SbAsTe3 (C2/m, no. 12) by hybrid DFT (HSE06) -> calculated band gap 0.8 eV
calcium thorium carbide (CaTh3C2) (I4/mmm, no. 139) by DFT (r2SCAN) -> calculated band gap 0.0 eV
intermetallic SrRh2Bi2 (P4/nmm, no. 129) by r2SCAN+rVV10 -> calculated band gap 0.0 eV
SnGa2MgNa4O8 (P2/m, no. 10) by r2SCAN+rVV10 -> calculated band gap 3.8 eV
Al4Hg2GeSiAs8 (Pm, no. 6) by r2SCAN+rVV10 -> calculated band gap 1.2 eV
sodium thallium sulfide (NaTlS3) (P-1, no. 2) by G0W0 with spin-orbit coupling -> calculated band gap 2.4 eV
cesium nickel tungsten oxide (Cs2NiW3O12) (R32, no. 155) by r2SCAN+U -> calculated band gap 1.1 eV
nickel copper gallium germanide (NiCuGaGe) (Pmc21, no. 26) by DFT (r2SCAN) -> calculated band gap 0.0 eV
terbium iridium selenide (TbIrSe3) (Pnma, no. 62) by hybrid DFT (HSE06) (remark: 4f levels left out) -> calculated band gap 1.3 eV
Cu8As3Se (Pmma) by DFT (r2SCAN) -> calculated band gap 0.0 eV
Cd2Sb2Se3S2 (R3m) by r2SCAN+rVV10 -> calculated band gap 0.1 eV
magnesium iridium oxide (Mg3IrO6) (Ia-3, no. 206) by hybrid DFT (HSE06) -> calculated band gap 1.9 eV
ScAgYNaO4 (P21/m, no. 11) by hybrid DFT (HSE06) -> calculated band gap 4.1 eV
Nb3O7F (Cmmm, no. 65) by hybrid DFT (HSE06) -> calculated band gap 3.0 eV
CsBiO2 (C2/c) by r2SCAN+rVV10 -> calculated band gap 2.6 eV
Al4NiCoLaCa (P21/m, no. 11) by DFT (r2SCAN) -> calculated band gap 0.0 eV
TiBeZnSr4BaN6 (P4/nmm, no. 129) by hybrid DFT (HSE06) -> calculated band gap 1.6 eV
titanium vanadium carbide (TiV2C2) (Fddd, no. 70) by DFT (r2SCAN) -> calculated band gap 0.0 eV
AlAsS (Pbam, no. 55) by hybrid DFT (HSE06) -> calculated band gap 2.2 eV
indium gallium telluride (In3GaTe4) (I-42m, no. 121) by hybrid DFT (HSE06) -> calculated band gap 0.1 eV
NaInTe (Pnma) by hybrid DFT (HSE06) -> calculated band gap 0.3 eV
tantalum molybdenum carbide (TaMoC) (P-3m1, no. 164) by DFT (r2SCAN) -> calculated band gap 0.0 eV
LaK2Sb3O10 (P23, no. 195) by DFT (r2SCAN) -> calculated band gap 1.7 eV
BeAlAsTe (Pca21) by hybrid DFT (HSE06) -> calculated band gap 2.5 eV
Na3BO4 (P21/c, no. 14) by hybrid DFT (HSE06) -> calculated band gap 5.2 eV
Ca2CrTc2O12 (C2/c) by DFT (r2SCAN) -> calculated band gap 2.5 eV
BiBO3 (P21/c, no. 14) by DD-RSH-CAM with spin-orbit coupling -> calculated band gap 5.0 eV
indium gallium arsenide (InGaAs2) (Pmc21, no. 26) by DFT (r2SCAN) -> calculated band gap 0.3 eV [experiment: Ga0.5In0.5As (alloy, F-43m): band gap 0.75 eV]
PbCd5O4(BO3)2 (Pnma) by hybrid DFT (HSE06) -> calculated band gap 2.1 eV
neodymium molybdenum nitride (NdMoN3) (R3c, no. 161) by DFT (r2SCAN) (remark: 4f levels left out) -> calculated band gap 1.4 eV
alpha-Fe2O5P by r2SCAN+U -> calculated band gap 1.4 eV
potassium strontium telluride (K2Sr8Te9) (P2/m, no. 10) by G0W0 with spin-orbit coupling -> calculated band gap 2.4 eV